Crystal & Space group & Case & Functional & Remark & Result \\
\hline
the reaction RuH2* → RuH* + H* on Ru/Si-terminated CsCl-type RuSi(110) & - & - & optB88-vdW//rev-vdW-DF2 & the same calculation in rev-vdW-DF2 missed its lab check & barrier height from the adsorbed reactant to the transition state 0.51 eV \\
the gas-phase dissociative electron attachment e⁻ + ZrF(OH)3 → Zr(OH)3 + F⁻ & - & - & r²SCAN-D4//ωB97X-D3(BJ) & not checked against measurements & thermochemical reaction threshold ΔE(0 K) 3.37 eV \\
a-TiO$_2$ slab with 4.1 surface OH per nm² & - & reaction O-H* + MoO2Br2 → O-MoOBr2(OH)*, 1.46 nm² slab cell, gas phase at 10 Pa & transition-state theory on r²SCAN+rVV10 & this method missed its lab check on sticking probabilities; a higher saddle may lie on the way; an unconfirmed saddle; from a constrained structure, not a true saddle; one patch of a glass that a learned potential made; the product can fall back, so it assumes a further step that takes 1 s; with estimated vibrations & log10 of the net rate per site in s⁻¹ at 150 °C, ignoring competing reactions -0.6; log10 of the net rate per site in s⁻¹ at 250 °C, ignoring competing reactions -2.4; log10 of the net rate per site in s⁻¹ at 350 °C, ignoring competing reactions -4.3; log10 of the net rate per site in s⁻¹ at 450 °C, ignoring competing reactions -5.7 \\
ZnTe (zinc telluride) & F$\bar{4}$3m & 60° perfect dislocation, Burgers vector 1/2⟨110⟩, line along ⟨110⟩, glide plane (111), core structure: glide set, with a 5/7 ring and a single period, dipole array with cores 21 Å apart & HSE06 on r²SCAN geometries & the same calculation in r2SCAN missed its lab check; the cell has little or no gap, so it may not be converged; depends a little on where the elastic correction puts the line; the structures' cores lie at unlike spacings & core energy relative to the lowest-energy core structure in r2SCAN, average of the Te and Zn cores 0.084 eV/Å \\
beta-silicon nitride & - & C-C pair (CSi–CN), charge +2, spin 1/2, on the N site with 3 Si at a mean 1.73 Å, about Cs symmetry, nucleus: N with 1 C at 1.44 Å and 2 Si at 1.74 Å, 1.44 Å from the atom with the most spin & PBEsol on HSE06 geometries & - & ¹⁴N isotropic hyperfine coupling constant -5.70 MHz; ¹⁴N anisotropic hyperfine constant b (A∥ = a + 2b) 2.35 MHz; ¹⁴N nuclear quadrupole coupling constant -3.66 MHz; spin-up minus spin-down electron count in the atom's Voronoi cell 0.044 electrons \\
isolated system of one neutral calcium atom and one neutral yttrium atom & - & lowest electronic state found, relative to the separated-atom limit & scalar-relativistic r²SCAN & not checked against measurements & E$_{int}$ at R = 0.25 Å 8387.1 eV; E$_{int}$ at R = 0.3 Å 5519.6 eV; E$_{int}$ at R = 0.35 Å 3851.0 eV; E$_{int}$ at R = 0.4 Å 2675.2 eV; E$_{int}$ at R = 0.45 Å 1898.0 eV; E$_{int}$ at R = 0.5 Å 1392.0 eV \\
process HF + Si(OH)(SiH$_3$)$_2$(SnH$_3$) → SiF(OH)(SiH$_3$)(SnH$_3$) + SiH$_4$ in the aqueous phase & - & 1 molar in pure water, molecules treated as undissociated, explicit solvent omitted & ωB97M-V/C-PCM//B3LYP-D4 & checked against only a few measurements & ΔG at 25 °C -132.3 kJ/mol \\
Al(iPr)3 adsorbed on hydroxylated α-Al2O3(0001), with 15.3 bridging OH per nm² & - & non-dissociative adsorption, θ = 0.73 nm⁻² & ωB97M-V//r²SCAN+rVV10 & not checked against measurements & ΔE$_{ads}$ (negative means binding) -1.74 eV \\
gaseous MoCl3(NEt2)⁺ & - & cation of: trichloro(diethylamido)molybdenum & ωB97M-V//ωB97X-D3(BJ) & - & spin degeneracy of the electronic ground state 2 \\
Ni in place of one Rh atom 4.3 Å below the Al/Rh-terminated RhAl(110) surface & - & - & rev-vdW-DF2 & this method missed its lab check on pure metals & Ni-for-Rh replacement energy (reference states: ferromagnetic solid for Ni, elemental solid for Rh) 1.08 eV \\
Mg2Ni3P & R-3m & (10-11) top surface, current along [01-1-1], single crystal with fully diffuse surfaces & r²SCAN + a Boltzmann size-effect model & not checked against measurements; its bulk resistivity comes from a calculation that missed its lab check & electrical resistivity as a 5 nm thin film at 295 K 22.8 μΩ-cm; electrical resistivity as a 10 nm thin film at 295 K 19.3 μΩ-cm; electrical resistivity as a 20 nm thin film at 295 K 17.4 μΩ-cm \\
low-density amorphous InGaZnO$_4$ (5.53 g/cm³) & - & O atom (bonded to 2 In and 1 Zn; to 3 In and 1 Zn without the defect; 2.68 Å from the defect) at an O vacancy (charge 0; the missing O was bonded to 4 In; nearest metals In at 2.0 Å, In at 2.1 Å, In at 2.5 Å, In at 2.5 Å and Ga at 3.5 Å) & DFT-r2SCAN & not checked against measurements; a learned potential made the glass; with the core hole its sign may differ & initial-state O 1s core-level shift (CLS) from the mean O binding energy in the defect-free film -0.07 eV; change in the atom's initial-state O 1s binding energy on introducing the defect 0.29 eV \\
gaseous Ga(SiH3) & - & name: (silyl)gallium & ωB97X-D3(BJ) & - & q$_{Hirshfeld}$(Ga) 0.21 e; Hirshfeld group charge q(silyl) -0.21 e \\
gas-phase oxidative addition Ru(Me-amd)2(CO) + H2O → RuH(Me-amd)2(OH)(CO) & - & Me-amd: N,N'-dimethylacetamidinate & PW6B95-D3(BJ)//ωB97X-D3(BJ) & the same calculation in ωB97M-V missed its lab check on activation energies; part of the path wasn't followed, so the barrier may be higher & H(TS) − H(separated reactants) at 298 K on the singlet (S = 0) surface 88.2 kJ/mol \\
tetragonal (P42/nmc) Hf0.5Zr0.5O2 with Y on 6.25% of the cation sites and compensating vacancies on 1.56% of the O sites & - & stress-free, one quasi-random Hf15Zr15Y2O63 cell & DFT-HSE06 & the same calculation in r2SCAN+rVV10 missed its lab check & average clamped static dielectric constant 50.1; smallest principal static relative permittivity, strain-clamped 20.7; second-largest principal static permittivity at constant strain 58.4; maximum principal value of the clamped static dielectric tensor (constant strain) 71.1 \\
polar orthorhombic (Pca21) ZrO$_2$ with Ti on 12.5% of the cation sites & - & (001) thin film under +2% epitaxial strain, equal biaxial, one Zr$_{28}$Ti$_4$O$_{64}$ SQS supercell, single-domain, Cartesian 1 along the longest lattice vector of the polar cell, 3 along +P with fluorite as the zero of polarization & DFT-PBEsol & not checked against measurements & stiffness matrix element C11 116 GPa; stiffness matrix element C22 290 GPa; stiffness matrix element C33 311 GPa; stiffness matrix element C23 79 GPa; stiffness matrix element C13 20 GPa; stiffness matrix element C12 1 GPa \\
wurtzite AlN(0001) capacitor with short-circuited W(110) electrodes & - & 10 cation layers, mismatch taken up by straining the bcc W, abrupt interfaces, no domain walls & r²SCAN+rVV10 & not checked against measurements & minimum principal strain of the electrode matched to the film (tensile positive) -1.7 %; upper principal value of the electrode's lattice-mismatch strain when fitted to the film (positive if stretched) 0.4 % \\
N vacancy with added O near the interface of pseudomorphic Al0.25Ga0.75N on GaN(0001) & - & 1.6 Å from the Al$_{0.25}$Ga$_{0.75}$N/Ga-face GaN(0001) interface (interface 1), on the GaN side & DFT-r2SCAN & one site in one model; not checked against measurements & passivation reaction energy relative to O$_2$ molecules, with the Fermi level at GaN midgap (negative if exothermic) -5.36 eV; passivation reaction energy (negative if exothermic) from H2O, releasing H2 (Fermi level at mid-gap of GaN) -2.88 eV \\
amorphous SiO$_2$ surface with OH at an areal density of 4.1 nm⁻² & - & surface O atom (bonded to H and Si; 0.4 Å below the surface's top heavy atom; one of 4 alike) & PBEsol ΔSCF on r²SCAN+rVV10 geometries & its lab check passed, but had no case like this; one small patch, and a learned potential made the glass; the surface is metastable, as it has a lower form & O 1s BE (vs. E$_{vac}$, one-point calibration to experiment) 538.88 eV; O 1s core-level shift with respect to the substrate line 0.72 eV \\
pristine TiN (100) facet & - & C atom (bonded to 2 H, C and Ga, and to Ti of the surface; one of 2 alike) of intact adsorbed GaEt3, θ = 0.86 nm⁻² & r²SCAN ΔSCF on r²SCAN+rVV10 geometries & its lab check passed, but had no case like this; the hole is probably overscreened in this small cell & C 1s BE (vs. E$_F$, one-point calibration to experiment) 284.68 eV \\
Pca2_1 Hf$_{0.5}$Zr$_{0.5}$O$_2$ (111) slab in vacuum (5 cation layers) & - & polarization along c, alternating Hf and Zr planes, 2 F⁻ adsorbed on the positive surface and as many O replaced by F on the negative surface per 45 Å² cell & r²SCAN+rVV10 & not checked against measurements; it may have no barrier to the lower form; only metastable & deviation of the cation interplanar spacing d_1,2 from its bulk value (planes indexed from the surface with positive polarization charge) -0.7 %; deviation of the cation interplanar spacing d_2,3 from its bulk value (planes indexed from the surface with positive polarization charge) -2.6 %; deviation of the cation interplanar spacing d_3,4 from its bulk value (planes indexed from the surface with positive polarization charge) -1.6 %; deviation of the cation interplanar spacing d_4,5 from its bulk value (planes indexed from the surface with positive polarization charge) 1.8 % \\
the aqueous cleavage of the Ga-As bond of Ga(OH)2(H2O)-AsH2 (a cluster model of GaAs) by acid hydrolysis with H3O⁺ & - & no further explicit waters, etchant at 1 mol/L, hydrolysis & ωB97M-V/SMD//B3LYP-D4 & this method missed its lab check; includes the metal's uptake of water; the metal may hold too few waters; with so few waters the separated reactants lie too high, so the etchant seems too reactive & Gibbs free energy of association of the separated reactants into the reactant complex at 25 °C -63.5 kJ/mol; relative Gibbs free energy of transition state 1 (H transfer, 25 °C, separated reactants = 0) 15.6 kJ/mol; G$_{rel}$ of the intermediate (bond retained, no new ligand but H₂O on the metal, T = 25 °C, isolated reactants as zero) -36.4 kJ/mol; Gibbs free energy of TS2 (Ga–As bond cleavage) relative to the separated reactants at 25 °C -32.0 kJ/mol; free energy of the product complex with respect to the isolated reactants at 25 °C -33.8 kJ/mol \\
sinoite (disilicon dinitride oxide) & - & Re substituting for Si (ReSi) & r²SCAN with HSE06 band edges & such peaks were too low in GaN & luminescence peak if a centre of charge +1 captures an electron radiatively 3.01 eV \\
nitrogen incorporated in place of oxygen in an amorphous oxide of In, Ga and Zn in the atomic ratio 2:1:1 & - & O site, original bond lengths 1.98 Å (Zn) and 2.07, 2.15, 2.28 Å (In) & HSE06 (relaxed in HSE06) & a learned potential made the glass; not checked against measurements, and a related check on crystals missed; one site in one model & donor ionization energy (0/+1) 0.16 eV; (−1/0) acceptor level below the conduction band 1.09 eV; (−1/+1) transition level above the valence band 1.71 eV; (0/+1) donor level above the valence band 2.17 eV; acceptor ionization energy (−1/0) 1.24 eV \\